Compound & Symmetry & Functional & ε$_{s}$ \\
\hline
NbTl$_{2}$FrSe$_{4}$ & I$\bar{4}$2m & r²SCAN+D3(BJ)-ATM & 14.1 \\